(100) VTiSi2 surface (space group Immm), 5.1 Å film
functional: PBEsol
DOS near EF (about ±0.2 eV): 0.753 states/eV per atom

α-quartz germanium oxide
functional: LDA
remark: doubtful
mean nearest-neighbor separation: 1.741 Å
min. internuclear distance: 1.741 Å

ordered Ta0.5Nb0.5P (space group Imm2)
functional: PBE
lowest q = 0 optical phonon frequency ν_opt (minus sign if imaginary): 157.1 cm⁻¹

MoSeTe (space group P63mc)
functional: HSE06
calculated max. energy gap near EF: 1.114 eV
calculated energy gap between occupied and unoccupied states: 1.114 eV

β-trisilicon tetranitride (space group P63/m), neutral N vacancy (V_N) (site 2 of 2), 28-atom cell
functional: PBE
remark: doubtful
total spin magnetic moment of the cell: 0.491 μB
max. atomic spin moment ms: 0.031 μB

(0001) D024 Ni3Ti surface, 18.5 Å film
functional: r2SCAN
WF: 5.10 eV

boron thiophosphate (BPS4) (space group I-4), Ge substitutional on B (Ge_B), 1 in 5
functional: PBEsol
substitution energy: 1.67 eV

(11-20) In2NP surface (space group P3m1), 9.5 Å film
functional: PBE
valence band maximum below the vacuum level: 4.96 eV

wurtzite lithium bromide, Cu substitutional on Li (Cu_Li), 1 in 18
functional: PBEsol
substitution energy: 2.71 eV

AlNb2TiC2 (space group P3m1), neutral Al-on-Ti antisite (Al_Ti) (6-fold site), 48-atom cell, from the pure elements
functional: PET-MAD-S 1.6 (machine-learned potential)
formation energy: 2.96 eV

SnZnCu (space group Fmmm)
functional: PET-MAD-S 1.6 (machine-learned potential)
heat of formation: 0.07 eV/atom

(110) MoWTa surface (space group I4mm), 9.0 Å film
functional: PBEsol
mean nearest-neighbor separation: 2.665 Å
film thickness measured between the outermost atomic centers: 6.708 Å
min. internuclear distance: 2.620 Å

AuAg (space group R-3m), (11-20) surface, 5.7 Å film
functional: PBEsol
surface energy: 1.19 J/m^2

TaNb5N6 (space group Cm), Mo substituting for Nb (site 1 of 5), 1 in 15
functional: r2SCAN
DOS near EF (about ±0.4 eV): 0.152 states/eV per atom

K6Si2O7 (space group P21/c), neutral K vacancy (V_K) (site 1 of 3), 30-atom cell, from the pure elements
functional: PET-OMat-S+D3(BJ) (machine-learned potential)
formation energy: 3.20 eV

ordered NaTa0.5Nb0.5O3 (space group R3)
functional: PBE
stiffness matrix element C44: 46.11 GPa
ω_max(Γ) of the simulation cell: 898.8 cm⁻¹
Poisson's ratio (Hill): 0.282
polycrystalline longitudinal elastic wave velocity vl: 5.822 km s⁻¹
polycrystalline transverse sound velocity: 3.209 km s⁻¹
Debye temperature from elastic wave velocities: 461.6 K